First-principles data

crystal & space group & system & method & remark & result \\
\hline
bare (0001) β-Si3N4 & - & Si atom (in C8H21N2Si; bonded to H and 2 N, and to N of the surface) of reacted SiH2(NEt2)2 (split into C8H21N2Si (on N and Si) and H (on Si)), 0.67 nm⁻² coverage & HSE06 ΔSCF on r2SCAN+rVV10 geometries & its lab check passed, but had no case like this; the surface is metastable, as it has a lower form; other products may be lower & core-level Si 2p3/2 binding energy (from the vacuum level of the adsorbate-free surface, calibrated to one measured line) 107.57 eV; core-level Si 2p3/2 binding-energy shift (relative to the substrate's own line) 0.75 eV \\
junction of amorphous HfO2 and amorphous SiO2 between TiN(001) slabs with its oxygen content raised by 1.7 atoms per square nanometer & - & Si atom (bonded to 3 O at 1.61 to 1.66 Å and 1 Si at 2.41 Å; 1.4 Å from the defect's centre; 5.3 Å into the amorphous SiO2 from the electrode's outer plane) at an O vacancy (4.1 Å into the amorphous SiO2 from the electrode's outer plane) in a stack & r2SCAN ΔSCF & atoms' shifts narrowly missed their lab check; one small model of the interface; the stack has a lower, rebuilt form; the frozen core made Si's shifts 12% too large in test molecules & core-level Si 2p binding-energy shift (relative to the same atom without the defect) -1.03 eV \\
baddeleyite-type HfO2 & - & Os_Hf center, charge -3, spin 1/2, about C1 symmetry, nucleus: O with 1 Os at 1.97 Å and 2 Hf at 1.98 to 2.10 Å, 1.97 Å from the atom with the most spin & PBEsol on HSE06 geometries & this charge is never the stable one & isotropic ¹⁷O hyperfine coupling a -1.54 MHz; axial ¹⁷O hyperfine coupling b (A∥ = a + 2b) -11.9 MHz; quadrupole coupling eQVzz/h of ¹⁷O -2.19 MHz; net spin on the atom (in its Voronoi cell) 0.087 electrons \\
regular Hf-O bond in the near-interface region of HfO2 on the (001) surface of Si & - & 1.7 Å into the amorphous HfO2 from interface 1, the upper (001) face of Si against HfO2, total charge 0, reaction: among the atoms of Hf-O + HF, a step that breaks Si-O, O-Hf, O-H and Hf-F and forms Si-F, O-H and O-Hf & HISS & one path at one site in one model; a more direct path may be much lower; not checked against measurements & forward barrier 2.61 eV; reverse barrier 1.09 eV \\
P at the coincidence interface of Cu(111) with N-terminated wurtzite AlN(000-1) & - & one solute atom per 0.72 nm², matched at 13:9 surface cells, rotated by 13.9°, AlN strained by -2.2% and -2.2% & RPBE & the same calculation in r2SCAN missed its lab check; an idealized interface, with no sites tried inside the AlN; the cell's two interfaces act on each other across the thin layer; the fracture surfaces are metastable; the conductor would break within itself first; includes a transfer of charge that parted faces wouldn't have & Rice-Wang change in the work of separation per solute atom (negative if embrittling) (solute on the AlN fracture surface) -2.95 eV \\
Ir & Fm-3m & decohesion at a (111) layer of interstitial hydrogen atoms, H coverage 7.82 atoms nm⁻² or 1 per 2 primitive 1×1 cells, no net cell charge, cleavage through a 2.22 Å interlayer gap & r²SCAN & - & traction (at a rigid opening of 2.2 Å) 2.68 GPa \\
bare TiN (100) substrate & - & surface Ti atom (bonded to 5 N, and to Cl of the adsorbate; 0.1 Å below the adsorbate-free surface's top heavy atom; one of 5 alike) beside the adsorbed product of the step SiCl3* → SiCl2* + Cl* (earlier: Si2Cl6 dissociates at its bond to SiCl3; SiCl3 = trichlorosilyl), 0.86 nm⁻² coverage & r2SCAN ΔSCF on r2SCAN+rVV10 geometries & its lab check passed, but had no case like this; the program warned about the relaxation's electronic state; its calibration, in a metal, may not carry over; the product may have lower forms & core-level Ti 2p3/2 binding energy (from the Fermi level, calibrated to one measured line) 454.89 eV \\
MoCl5* → MoCl4* + Cl* on tetragonal MoSi2(112), Si-terminated, 3.2 N(CH3)2 nm⁻² precoverage & - & slab cell with a surface area of 1.24 nm² & optB88-vdW//rev-vdW-DF2 & the same calculation in rev-vdW-DF2 missed its lab check on clean surfaces' barriers & activation barrier from the adsorbed reactant 0.32 eV; energy of the transition state relative to the gas-phase reactant -2.24 eV; energy of the transition state less that on the clean surface, both relative to the gas 1.19 eV \\
CH3CH(CH3)NCHCH* → CH3C(CH3)NCHCH* + H* on the Al-terminated NiAl(100) surface & - & - & harmonic transition-state theory on r2SCAN+rVV10//rev-vdW-DF2 & the same calculation in rev-vdW-DF2 missed its lab check on barriers & log10 of the forward rate constant in s⁻¹ (200 °C) 3.8; log10 of the forward rate constant in s⁻¹ (300 °C) 5.3; log10 of the forward rate constant in s⁻¹ (400 °C) 6.3; log10 of the backward rate constant in s⁻¹ (300 °C, per site at unit coverages) 6.5 \\
Sc2Al & P63/mmc & chemical (antisite) disorder, chemical long-range order 0.76 on a scale from 0 for random to 1 for ordered, stationary atoms, mean over directions & PBEsol + Kubo-Greenwood & not checked against measurements & residual resistivity 182 μΩ cm \\
2×1-reconstructed (100) face of germanium with one hydrogen atom chemisorbed on every dimer atom & - & band of the symmetric C-H stretch of CH3 bonded to Si (3 modes per cell) at the reacting site after the step Ge-H* + SiMe3(NMe2) → Ge-SiMe3* + HNMe2, 1.3 nm² per periodic cell & rev-vdW-DF2 & not checked against measurements; the product may have lower forms & infrared intensity (per cell, field normal to the surface) 7.2 km/mol \\
acetylacetone (enol) adsorbed on α-cristobalite SiO2(101) with 4.9 Si-H per nm² & - & not dissociated, surface concentration 0.61E14 cm-2 & ωB97M-V//r2SCAN+rVV10 & not checked against measurements; at best metastable, as a reacted form is lower in r2SCAN+rVV10 & adsorption energy (negative if bound) -0.48 eV \\
wet-etch step in which HF in water breaks the Ta-O bond of the Ta2O5 cluster model TaO(OH)2-OTaO(OH)2 & - & 6 extra explicit H2O, [etchant] = 1 M, incoming ligand coordinates to the metal first & r2SCAN-D4/SMD//B3LYP-D4 & this method missed its lab check; includes the metal's uptake of water; the metal may hold too few waters; forms with a further bridge, which can be much lower, were left out & Gibbs energy of the reactant complex relative to the separated reactants (25 °C) -107.1 kJ/mol; Gibbs energy of the first transition state relative to the separated reactants (Ta-F forms and 2 H transfers, 25 °C) -78.2 kJ/mol; Gibbs energy of the first intermediate relative to the separated reactants (with the bond whole and a new group other than water on the metal, 25 °C) -138.0 kJ/mol; Gibbs energy of the second transition state relative to the separated reactants (H transfer, 25 °C) -101.1 kJ/mol; Gibbs energy of the second intermediate relative to the separated reactants (with the bond whole and a new group other than water on the metal, 25 °C) -114.2 kJ/mol; Gibbs energy of the third transition state relative to the separated reactants (Ta-O breaks, 25 °C) -76.3 kJ/mol \\
uncoated RuO2(110) substrate & - & ordered monolayer of the sulfonic acid C6H6O3S (R-SO3H → RSO3* + H*, R = phenyl, H* on a surface anion), molecular coverage 3.4 nm⁻², 2 per periodic cell & rev-vdW-DF2 & r2SCAN+rVV10's magnetism here may be an artefact; without spin, though the layer may be magnetic & mean number of bonds to the surface 1.5 per molecule; mean bond length from the molecule's O to the surface's Ru 2.08 Å \\
O vacancy near the interface of SiO2 on a Si0.5Ge0.5(001) layer strained to the Si lattice & - & 0.4 Å from interface 1 in a-SiO2, coordinated by 2 Si & HISS & one site in one model; the same calculation in HSE06 missed its lab check & effective correlation energy U (charge +1) -2.81 eV \\
free-standing ZrO2 slab (parent phase: polar orthorhombic Pca21, orientation: (001), cation layers: 6) & - & polar c axis, 1×2 cell, 2 OH⁻ on the P+ face, 2 H⁺ on the P− face and 1 Hf_Zr per 53 Å², Hf in the P− surface cation layer & one-shot HSE06 on r2SCAN+rVV10 orbitals and geometries & not checked against measurements & solution energy (taking up monoclinic HfO2 and giving off monoclinic ZrO2) 0.029 eV per Hf \\
adsorbate-free AlN(10-10) & - & neutral Sb atom on N's site, in-plane supercell area 1.23 nm² & rev-vdW-DF2//r2SCAN+rVV10 & r2SCAN+rVV10 missed its lab check; includes a rearrangement of the surface & segregation energy from the sixth atomic layer to the top atomic layer (negative if favourable) -6.70 eV; segregation energy from the sixth atomic layer to the second atomic layer (negative if favourable) -4.94 eV; segregation energy from the sixth atomic layer to the third atomic layer (negative if favourable) -0.89 eV; segregation energy from the sixth atomic layer to the fourth atomic layer (negative if favourable) -0.29 eV \\
ZnInGaO4 & R3m & Sr on Ga's site, ordered model, charge -1, no free-carrier scattering, 1e20 defects/cm³ & r2SCAN + T-matrix and Boltzmann transport & this method missed its lab check on dopants that give free carriers; the defect's scattering is probably a little low; the real, disordered material conducts heat much less well & mean phonon-defect scattering rate from the force-constant change alone (0.5 THz) 0.027 ns⁻¹; mean phonon-defect scattering rate from the force-constant change alone (1 THz) 0.52 ns⁻¹; mean phonon-defect scattering rate from the force-constant change alone (1.5 THz) 4.3 ns⁻¹; mean phonon-defect scattering rate from the force-constant change alone (2 THz) 110 ns⁻¹; mean phonon-defect scattering rate from the force-constant change alone (3 THz) 73 ns⁻¹; mean phonon-defect scattering rate from the force-constant change alone (4 THz) 76 ns⁻¹ \\
bcc Mo Σ3 (111)[1-10] symmetric tilt grain boundary containing Au solute & - & 1 solute atom per 0.69 nm² & r²SCAN & not checked against measurements & free-surface segregation energy from a substitutional site in bulk Mo (negative if bound) (solute left where the cleavage finds it) -1.95 eV \\
V_In near the In0.5Ga0.5As/InP(001) interface, with the In0.5Ga0.5As pseudomorphic & - & in In0.5Ga0.5As, 2.2 Å from interface 1, bonded to 4 As atoms & TASK & one site in one model; a metastable level in HSE06; the defect moves or rebonds away from this site; not converged with the cell's size; the same calculation in HSE06 missed its lab check & transition level above valence band of In0.5Ga0.5As (+1/0) 0.64 eV \\
amorphous In-Ga oxide (In:Ga = 1:2) & - & Ga atom (bonded to 5 O; to 6 O without the defect; 2.33 Å from the defect) at an O vacancy holding two H (charge +2; as one H on metal and a hydroxyl; the missing O was bonded to 3 Ga; nearest metals Ga at 2.0 Å, Ga at 2.1 Å, Ga at 2.3 Å, Ga at 2.8 Å and Ga at 3.1 Å) & r²SCAN & such values missed their lab check; a learned potential made the glass & quadrupole coupling C_Q of ⁷¹Ga -16.6 MHz; field-gradient asymmetry η 0.84 \\
bare Ag(111) following bromine adsorption, 4.6 × 10¹⁴ cm⁻² Br added & - & 0.86 nm² slab cell & r2SCAN+rVV10 & from a provisional projection & mean ICOHP of the intact back bonds to Ag before the modification (surface Ag bonded to 1 Br of the added atoms) -0.62 eV; mean ICOHP of the intact back bonds to Ag after the modification (surface Ag bonded to 1 Br of the added atoms) -0.60 eV \\
sphalerite ZnSe & - & In_Zn center, charge +1, atom: Se with 3 Zn at 2.49 Å and 1 In at 2.59 Å, 2.6 Å from the defect & r2SCAN ΔSCF & such values missed their lab check, which had only other elements & core-level Se 3d binding-energy shift (relative to the perfect crystal) 0.61 eV; initial-state part of the Se 3d shift (relative to the perfect crystal) 0.69 eV; final-state (screening) part of the Se 3d shift (relative to the perfect crystal) -0.08 eV \\
amorphous In-Ga oxide (In:Ga = 1:5) & - & O atom (bonded to 2 In and 2 Ga; 3.50 Å from the defect) at an O vacancy (charge +2; the missing O was bonded to 1 In and 2 Ga; nearest metals Ga at 1.9 Å, In at 2.2 Å, Ga at 2.3 Å, Ga at 3.2 Å and Ga at 3.3 Å) & LAK on r2SCAN geometries & such values missed their lab check; a learned potential made the glass & quadrupole coupling C_Q of ¹⁷O 2.83 MHz \\
monoclinic ZrO2 & P21/c & Ag_Zr center, charge 0, spin 1/2, about C1 symmetry, nucleus: O with 2 Zr at 2.08 to 2.12 Å and 1 O at 2.36 Å, with the most spin & DD-PBE0 on HSE06 geometries & a lower, rearranged state exists & isotropic ¹⁷O hyperfine coupling a -40.1 MHz; axial ¹⁷O hyperfine coupling b (A∥ = a + 2b) -116 MHz; quadrupole coupling eQVzz/h of ¹⁷O -12.9 MHz; net spin on the atom (in its Voronoi cell) 0.767 electrons \\
gaseous Ru(CO)4(thf) & - & name: tetracarbonyl(tetrahydrofuran)ruthenium & G0W0@ωB97X-D3(BJ)//ωB97X-D3(BJ) & not checked against measurements & binding energy of occupied level 7 (counted from the highest, with levels of like energy grouped) 13.6 eV; binding energy of occupied level 8 (counted from the highest, with levels of like energy grouped) 14.5 eV; binding energy of occupied level 9 (counted from the highest, with levels of like energy grouped) 14.9 eV; binding energy of occupied level 10 (counted from the highest, with levels of like energy grouped) 15.2 eV; binding energy of occupied level 11 (counted from the highest, with levels of like energy grouped) 15.4 eV; binding energy of occupied level 12 (counted from the highest, with levels of like energy grouped) 15.6 eV \\
Ti at the Σ13 (510)[001] symmetric tilt grain boundary in fcc Al & - & 0.82 solute atoms per nm² & r²SCAN & this method missed its lab check & segregation energy from its most stable site in bulk Al (negative if bound) (most stable site) -0.16 eV \\
h-BN & - & Be_B center, at the measured lattice, charge 0, spin 1/2, about C2v symmetry, nucleus: N with 3 B at 1.44 to 1.45 Å, 2.45 Å from the atom with the most spin, mean of 2 alike & HSE & - & isotropic ¹⁴N hyperfine coupling a 1.89 MHz; axial ¹⁴N hyperfine coupling b (A∥ = a + 2b) 2.54 MHz; quadrupole coupling eQVzz/h of ¹⁴N -0.46 MHz; field-gradient asymmetry η 0.70; net spin on the atom (in its Voronoi cell) 0.048 electrons; net s spin on the atom (in its PAW sphere) 0.001 electrons \\
γ-InSe (R3m) with Zn on 6.25% of the In sites (1.1×10²¹ cm⁻³) & - & bulk layered crystal, periodic array of neutral dopants, site beside 3 Se and 1 In (in its layer's lower half, along z), at the undoped r2SCAN+rVV10 lattice, site symmetry 3m, no spin-orbit coupling & TASK on r2SCAN+rVV10 geometries & not checked against measurements; another form is close in energy, and other methods may prefer it & number of free holes per dopant 1 \\
CH3C adsorbed on Al-terminated D023-ZrAl3(110) & - & - & optB88-vdW//rev-vdW-DF2 & the same calculation in rev-vdW-DF2 missed its lab check & formation energy (against CH4(g) and H2(g)) 1.89 eV \\
amorphous InZnO_x (In/Zn = 1/1) & - & Zn atom (bonded to 4 O; 2.64 Å from the defect) at interstitial H (charge -1; as a hydroxyl; nearest metals Zn at 2.4 Å, Zn at 2.5 Å, Zn at 2.6 Å, Zn at 2.8 Å and In at 3.3 Å) & r²SCAN & such values missed their lab check; a learned potential made the glass; it may ionize in a larger cell; metals trap two of the electrons, and in HSE06 such forms are almost never as stable as charge +1; the sign means little, as η is near 1 & quadrupole coupling C_Q of ⁶⁷Zn 13.7 MHz; field-gradient asymmetry η 0.91 \\
Ru & P63/mmc & cleavage through a sheet of Ta on Ru sites in the (0001) plane, 3.95 Ta per nm² or 1 per 4 primitive cells of the plane, neutral cell, cut between atomic planes 2.13 Å apart & r²SCAN & this method missed its lab check & change in the relaxed work of separation per Ta atom (its segregation energy from the crystal to the new surface, negative if it embrittles) -0.06 eV; relative change in the relaxed work of separation (from the pure crystal's) -0.6 % \\